First-principles data

* LaMg7Zn5 in No. 44: DFT (r2SCAN) formation energy -0.18 eV/atom
* Nb2NiSe6 in No. 12: r2SCAN+rVV10 formation energy -0.79 eV/atom
* CsAuS3 in C2/c: r2SCAN+rVV10 formation energy -0.58 eV/atom
* Mg6In2N in No. 123: DFT (r2SCAN) formation energy -0.31 eV/atom
* YNiCu2 in No. 160: DFT (r2SCAN) formation energy -0.20 eV/atom
* ErVO4 in I41/a: DFT (r2SCAN) formation energy -3.30 eV/atom
* K2NaPu3O12 in No. 166: DFT (r2SCAN) formation energy -2.33 eV/atom
* Ti4CuZn5 in No. 123: DFT (r2SCAN) formation energy -0.23 eV/atom
* Nb2V4Zn3N3 in No. 15: DFT (r2SCAN) formation energy -0.80 eV/atom
* LaCeMn2Sb2O2 in P4mm: DFT (r2SCAN) formation energy -1.99 eV/atom
* InBi in No. 176: r2SCAN+rVV10 formation energy 0.09 eV/atom
* LaY3B24 in No. 47: DFT (r2SCAN) formation energy -0.50 eV/atom